DFT results

According to r²SCAN, Ra2AcNbO6 [C2/m] has an electrons per atom (filled shells, Ac 6d) of 1.3, a band centre from the valence band top (filled shells, Ac 6d) of -2.39 eV, an electrons per atom (filled shells, Ac 5f) of 0.6, a band centre from the valence band top (filled shells, Ac 5f) of -1.92 eV, an electrons per atom (filled shells, Nb 4d) of 2.6 and a band centre from the valence band top (filled shells, Nb 4d) of -3.00 eV.